## bare Ru(0001), surface Ru atom (bonded to H and 9 Ru; level with the adsorbate-free surface's top heavy atom; one of 2 alike) beside the adsorbed product of the step EtSH → SEt* + H* (EtSH dissociates at a bond to H), coverage 0.99 per nm²
r2SCAN on r2SCAN+rVV10 geometries results
remark: the product may have lower forms
atoms-in-molecules (AIM) charge on Ru in the ground state: 0.01 e
Bader charge of Ru with the core hole (hole charge included): -0.27 e